First-principles data

* vacancy-compensated Ca-doped Pca2₁ HfO₂, Ca on 3.12% of cation sites and vacancies on 1.56% of O sites, (001) film under -1% biaxial strain, one quasirandom Hf₃₁CaO₆₃ supercell, lowest of the unconstrained polarization-reversal paths found, 32 f.u. reversed: r2SCAN+rVV10 (remark: not checked against measurements; the path passes a structure below both polar states) switching barrier 33.3 meV per formula unit
* pair of neutral Fe and Te atoms in vacuum, lowest-energy state found, ratio of the interatomic potential to the unscreened nuclear repulsion: scalar-relativistic r2SCAN (remark: not checked against measurements) screening function (2.2 Å apart) -0.000309
* Ruddlesden-Popper form of Sr₂HfO₄, fully relaxed, space group P42/ncm, axes of the ideal Ruddlesden-Popper cell with a ≤ b: r2SCAN+rVV10 (remark: not checked against measurements) mean bond angle at the anions that join octahedra 170.9 degrees
* oxygen vacancy (V_O) in amorphous indium zinc oxide with In:Zn = 2:1, sample #1 (168 atoms), Fermi level at the CBM, relative to ½O₂: HISS (remark: a learned potential made the glass; not checked against measurements) formation energy at the most stable site (charge +2) 2.21 eV, formation energy at the most stable site (charge 0) 2.39 eV
* a free-standing (001) film of 6 cation layers cut from anatase (I41/amd) TiO2, 2×2 cell, with 1 × (O replaced by 2 F) on each face per 57 Å² cell: r2SCAN on r2SCAN+rVV10 geometries (remark: not checked against measurements; these methods wrongly put other TiO2 phases below rutile) energy relative to the bulk rutile (P42/mnm) phase and free HF and H2O at 0 K 116.5 meV per cation, energy of the crystal that it was cut from relative to the bulk rutile (P42/mnm) phase -42.5 meV per cation
* zinc-blende Si₀.₅Ge₀.₅, interstitial Si, an ordered alloy, charge -1, spin 1/2, about C1 symmetry, nucleus: Si with 1 Si at 2.37 Å and 3 Ge at 2.41 to 2.42 Å, 2.92 Å from the atom with the most spin: HSE (remark: the state is in doubt; probably depends on the cell's size) net spin on the atom (in its Voronoi cell) 0.039 electrons, net s spin on the atom (in its PAW sphere) 0.013 electrons, net p spin on the atom (in its PAW sphere) 0.008 electrons, net d spin on the atom (in its PAW sphere) 0.001 electrons
* interstitial O in a stack of amorphous Al2O3 between TiN(001) electrodes, 2.5 Å inside the electrode from interface 1, 8.6×10¹³ per cm²: r²SCAN (remark: one site in one model; the defect moves or rebonds away from this site; includes a wider rearrangement of the stack; not checked against measurements) formation energy at the electrode's Fermi level (against O2 molecules) 0.70 eV
* gas-phase dissociative ionization e⁻ + Si(nBu)F2 → SiF2 + nBu⁺ (rearranged) + 2 e⁻: r2SCAN-D4//ωB97X-D3(BJ) (remark: not checked against measurements) thermochemical threshold energy at 0 K 8.87 eV
* MeOH adsorbed on a free monolayer of WSe2, undissociated, 0.66 molecules/nm²: r2SCAN+rVV10 net Bader charge on the adsorbate -0.01 e, vacuum level shift on adsorption -0.15 eV
* β-Si3N4(0001) with 6.0 OH and 6.0 NH per nm², reaction Ru(tmm)(CO)3 → Ru(tmm)(CO)2* + CO (Ru(tmm)(CO)3 = tricarbonyl(trimethylenemethane)ruthenium) at a full inhibitor layer of bis(dimethylamino)dimethylsilane (bound by SiMe2(NMe2)2 + H* → SiC4H12N* + C2H7N; 2.0 per nm²), less one molecule per cell,, 1.50 nm² cell: rev-vdW-DF2//r2SCAN+rVV10 (remark: not checked against measurements; the reference layer relaxed to a lower form; the slab has a lower form) transition-state energy (relative to the separated reactants) 1.08 eV, activation barrier (from the adsorbed state) 1.73 eV, shift of the transition-state energy by the inhibitor (inhibited less uninhibited surface, each at its best site) -0.14 eV, reaction energy (from the separated reactants to the adsorbed products) 0.82 eV, reaction energy (from the separated reactants to the separated products) 0.83 eV
* a-HfO₂ slab with 6.7 surface OH per nm², dimethylbis(methylcyclopentadienyl)hafnium adsorbed on a full inhibitor layer of acetic acid (bound by AcOH + OH* → C2H3O2* + H2O; 6.7 per nm²), less one molecule per cell,, lateral cell area 1.19 nm², under 10 Pa of gas: transition-state theory on ωB97M-V//r2SCAN+rVV10 (remark: not checked against measurements; one patch of a glass that a learned potential made; with estimated vibrations) log10 of the equilibrium fractional coverage by the intact molecule, ignoring reactions (250 °C) -6.2
* pair of neutral Sr and Cs atoms in vacuum, lowest-energy electronic solution found, classical scattering integral over the repulsive part of the pair potential, Sr impact on Cs at rest, energy as E_lab: scalar-relativistic r2SCAN (remark: not checked against measurements) nuclear stopping cross section (at 166 eV) 491 eV Å², nuclear stopping cross section (at 498 eV) 872 eV Å², nuclear stopping cross section (at 1659 eV) 1520 eV Å², nuclear stopping cross section (at 4978 eV) 2410 eV Å²